DFT results

With TM, we obtain for the neutral point defect V_In (next to 5 Ag and 6 In) in trigonal NiAg₃In₆ [P3m1, #156] (30-atom cell, from the pure elements) (remark: doubtful: it includes the strain energy of another functional's geometry) a formation enthalpy of 0.93 eV. With DFT-HSE06, we obtain for the neutral point defect V_Sb (site 2 of 3) in monoclinic In₇As₂Sb₅ [C2/m, #12] (42-atom cell, from the pure elements) (remark: doubtful: it includes the strain energy of another functional's geometry) a formation enthalpy of 0.07 eV. Calculations on the neutral point defect Fe_Rh (site 4 of 5) in tetragonal MoFeRh₁₄ [P4/mmm, #123] (32-atom cell, from the pure elements) with DFT (LDA) (remark: doubtful: it includes the strain energy of another functional's geometry) yield a formation enthalpy of 0.41 eV. With DFT-HSE06, we obtain for the neutral point defect Ge_Ca in monoclinic BaCaGeS₄ [P2₁/m, #11] (56-atom cell, from the pure elements) (remark: doubtful: it includes the strain energy of another functional's geometry) a formation enthalpy of 4.50 eV. Calculations on the neutral point defect V_Y (next to 2 Sn and 4 Te) in tetragonal Y₅SnTe₄ [I4/m, #87] (30-atom cell, from the pure elements) with PET-OMAD-S (machine-learned potential) yield a formation enthalpy of 2.19 eV. With SevenNet-l3i5 (machine-learned potential), we obtain for the neutral point defect V_Pd (14-fold site) in tetragonal Y₂Pd₆B [P4/mmm, #123] (36-atom cell, from the pure elements) a formation enthalpy of 0.82 eV. With SevenNet-l3i5 (machine-learned potential), we obtain for the neutral point defect Cuᵢ in rhombohedral Cs₂Cu₃HfF₁₂ [R3̄m, #166] (36-atom cell, from the pure elements) (remark: not the ground state) a formation enthalpy of 0.98 eV. Calculations on the neutral point defect V_C (next to 1 Cr, 3 Hf and 2 Ti) in monoclinic Hf₄TiCrC₄ [C2/m, #12] (30-atom cell, from the pure elements) with AM05 (remark: doubtful: it includes the strain energy of another functional's geometry) yield a formation enthalpy of 2.07 eV. With PET-OMat-S (machine-learned potential), we obtain for the neutral point defect V_Sc in tetragonal Sc₂Cu₂Bi [P4/mbm, #127] (30-atom cell, from the pure elements) (remark: doubtful: it relaxed to a cell whose proportions differ from the given one's by over 8%) a formation enthalpy of 2.13 eV. With DFT-r2SCAN, we obtain for the neutral point defect V_Zn (site 4 of 4) in orthorhombic HgZn₄S₃Se₂ [Imm2, #44] (30-atom cell, from the pure elements) a formation enthalpy of 4.11 eV. With r²SCAN+rVV10, we obtain for the neutral point defect V_Sc in orthorhombic ScNiNO [Pmmm, #47] (32-atom cell, from the pure elements) (remark: doubtful: it includes the strain energy of another functional's geometry) a formation enthalpy of 9.92 eV. With vdW-DF2, we obtain for the neutral point defect V_Si (site 3 of 7) in monoclinic PdNi₇GeSi₇ [Pm, #6] (32-atom cell, from the pure elements) (remark: doubtful: it includes the strain energy of another functional's geometry) a formation enthalpy of 0.10 eV. Calculations on a neutral Al-on-Ca antisite (13-fold site) in Ca3Ga4Al2 [C2/m] (27-atom cell, from the pure elements) with SevenNet-0 (machine-learned potential) yield a formation enthalpy of 1.44 eV. With DFT-r2SCAN, we obtain for a neutral Sb vacancy in Cs2K2ZnSb2 [R-3m] (28-atom cell, from the pure elements) a formation enthalpy of 2.92 eV. With optB88-vdW, we obtain for a neutral Pd vacancy (8-fold site) in Ca2ScPd3As4 [P-4m2] (40-atom cell, from the pure elements) (remark: doubtful: it includes the strain energy of another functional's geometry) a formation enthalpy of 1.36 eV. With optB86b-vdW, we obtain for the neutral point defect V_W in hexagonal TaNbW₂S₈ [P6̄m2, #187] (48-atom cell, from the pure elements) (remark: doubtful: it includes the strain energy of another functional's geometry) a formation enthalpy of 6.16 eV. Calculations on the neutral point defect v_S (site 2 of 3) in trigonal Mo₂V₂S₃Te₅ [P3m1, #156] (36-atom cell, from the pure elements) with DFT-HSE06 (remark: doubtful: it includes the strain energy of another functional's geometry) yield a formation enthalpy of 0.27 eV. With BEEF-vdW, we obtain for the neutral point defect V_Ga in rhombohedral MnRuFeGa [R3m, #160] (32-atom cell, from the pure elements) (remark: doubtful: it includes the strain energy of another functional's geometry) a formation enthalpy of 2.83 eV. Calculations on the neutral point defect Liᵢ in tetragonal Ba₃InSe₄Cl [I4/mcm, #140] (36-atom cell, from the pure elements) with r²SCAN+D4 (remark: doubtful: it includes the strain energy of another functional's geometry) yield a formation enthalpy of 0.49 eV. With rVV10, we obtain for the neutral point defect Se_Ta (next to 6 Se) in trigonal TaWSe₃Te [P3m1, #156] (36-atom cell, from the pure elements) (remark: doubtful: the cell may not be fully relaxed) a formation enthalpy of 3.18 eV. Calculations on the neutral point defect Liᵢ in monoclinic Li₄Sr₃Si₂N₆ [C2/m, #12] (45-atom cell, from the pure elements) with r²SCAN+rVV10 (remark: doubtful: it includes the strain energy of another functional's geometry) yield a formation enthalpy of 2.18 eV. Calculations on the neutral point defect V_Mn (10-fold site) in monoclinic BaSr₂Mn₂Si₄O₁₄ [C2, #5] (46-atom cell, from the pure elements) with DFT-r2SCAN yield a formation enthalpy of 6.46 eV. With AM05, we obtain for the neutral point defect Mg_Ga (3-fold site) in monoclinic Mg₂La₃Ga₉ [C2/m, #12] (28-atom cell, from the pure elements) (remark: doubtful: it includes the strain energy of another functional's geometry) a formation enthalpy of 0.65 eV. Calculations on a neutral O vacancy (5-fold site) in KLiMgO2 [C2/m] (30-atom cell, from the pure elements) with SCAN (remark: doubtful: it includes the strain energy of another functional's geometry) yield a formation enthalpy of 7.02 eV.